CaMnCl6, nanosheet / PBEsol / electron affinity (EA): 5.87 eV
Li2SeI6 [#148], nanosheet, 2 layers / HSE06+D3 / electron affinity (EA): 4.37 eV
Pb2SnS2Te [#164], (10-10) slab, 3.7 Å film / HSE06 (remark: doubtful: the cell's symmetry or starting geometry may have kept it from a lower structure) / electron affinity (EA): 3.51 eV
RbAgC2 [#123], (110) slab, 18.9 Å film / r2SCAN+rVV10 / electron affinity (EA): 2.43 eV
BaAl2S4 [P4/nbm], (100) surface, 15.3 Å film / LDA / electron affinity (EA): 3.12 eV
ScCuOS [#129], (101) slab, 6.6 Å film / PBEsol / electron affinity (EA): 3.23 eV
In2ZrF6 [#12], (010) slab, 11.6 Å film / HSE12s / electron affinity (EA): 3.19 eV
YNbO4 [P2/c], (010) surface, 5.4 Å film / PBEsol / electron affinity (EA): 3.09 eV
KLi2F3 [I4/mmm], (100) surface, 3.8 Å film / HSE06 / electron affinity (EA): 0.92 eV
InAl3P2Sb2 [R3m], (11-20) surface, 4.2 Å film / r2SCAN / electron affinity (EA): 3.62 eV
YAlCO [#166], (11-20) slab, 6.9 Å film / HSE06 / electron affinity (EA): 1.68 eV
SrMn2F6 [#162], (10-11) slab, 7.0 Å film / r2SCAN / electron affinity (EA): 2.02 eV
CaPb2Br6, Te substituting for Br (next to 3 Pb) in a sheet, 1 in 18 / HSE06 (remark: doubtful) / electron affinity (EA): 5.98 eV
C3NH5Br [#2], nanosheet, 1 layer / r2SCAN+rVV10 / electron affinity (EA): 2.88 eV
ordered Sn0.2Ge0.4Si0.4 [#12], (001) slab, 11.0 Å film, hydrogen-capped / HSE06 / electron affinity (EA): 3.42 eV
Ba2In2O5 [#12], (001) slab, 5.9 Å film / r2SCAN / electron affinity (EA): 3.43 eV
Ga4NPAs2 [I-42m], (100) surface, 10.6 Å film / HISS / electron affinity (EA): 4.10 eV
KP [#19], (100) slab, 6.0 Å film / PBEsol / electron affinity (EA): 1.77 eV
MgHg4SeTe4 [#44], (010) slab, 4.6 Å film / r2SCAN / electron affinity (EA): 4.01 eV
ScTaO4 [P2/m], sheet, 2 layers / LDA / electron affinity (EA): 4.80 eV
RbK2P [Fm-3m], (110) surface, 8.4 Å film / HISS / electron affinity (EA): 2.08 eV
PdNiF6 [#148], (11-20) slab, 12.3 Å film / r2SCAN / electron affinity (EA): 7.74 eV
Cu2GeSTe2 [#44], (100) slab, 6.2 Å film / r2SCAN+SOC / electron affinity (EA): 4.94 eV
rhombohedral BaBiO3 [#148], (11-20) slab, 12.4 Å film / HSEsol / electron affinity (EA): 3.79 eV